First-principles data

PBEsol predicts that the (100) facet of orthorhombic Sc2Se [Pnma, No. 62] (7.2 Å slab) has a N(E) within ~0.2 eV of EF of 1.109 states/eV per atom.

PBEsol gives orthorhombic Mo4Nb [Fmmm, No. 69] a N(E) within ~0.2 eV of EF of 0.554 states/eV per atom, a GH of 111.1 GPa, a Hill-averaged Young's modulus of 291.5 GPa, a Poisson's ratio νH in the Hill approximation of 0.312, a longitudinal acoustic velocity (polycrystalline average) of 6.353 km/s and a polycrystalline shear wave velocity of 3.321 km/s.